First-principles data

At the PBEsol+DMFT level, tetragonal CaYRh2 in P4/mmm shows a max. long-lived d moment (PM state) of 0.039 μ_B, a largest instantaneous d-shell magnetic moment of 1.088 μ_B and an effective mass enhancement of 1.065.
According to PBEsol+DMFT, CoMoN2 in P63/mmc has a max. long-lived d moment (PM state) of 2.752 μ_B and a largest instantaneous d-shell magnetic moment of 2.803 μ_B.
According to PBEsol+DMFT, orthorhombic CoMn3B2 in Fmm2 (on the lattice of PdMn3B2) has a max. long-lived d moment (PM state) of 2.588 μ_B and a largest instantaneous d-shell magnetic moment of 3.055 μ_B.
At the PBEsol+DMFT level, L12 titanium trialuminide shows a max. long-lived d moment (PM state) of 0.168 μ_B, a largest instantaneous d-shell magnetic moment of 1.656 μ_B and an effective mass enhancement of 1.128.